Calculated properties

According to PBEsol on HSE06 geometries, the N_O–Cu_i center in alpha-quartz silicon dioxide (charge -1, spin 1/2, about C1 symmetry, nucleus: O with 2 Si at 1.60 to 1.74 Å and 1 Cu at 2.36 Å, 2.36 Å from the atom with the most spin) (remark: this charge is never the stable one) has an isotropic ¹⁷O hyperfine coupling a of -148 MHz, an axial ¹⁷O hyperfine coupling b (A∥ = a + 2b) of -26.0 MHz, a quadrupole coupling eQVzz/h of ¹⁷O of -4.03 MHz and a net spin on the atom (in its Voronoi cell) of 0.171 electrons. According to r²SCAN on HSE06 geometries, the H_i–H_i center in monoclinic hafnium dioxide (charge +1, spin 1/2, about C1 symmetry, nucleus: O with 4 Hf at 2.12 to 2.28 Å, 2.13 Å from the atom with the most spin) (remark: this charge is never the stable one; in a test radical the isotropic part was over 25% off the all-electron value) has an isotropic ¹⁷O hyperfine coupling a of -6.98 MHz and an axial ¹⁷O hyperfine coupling b (A∥ = a + 2b) of -6.61 MHz.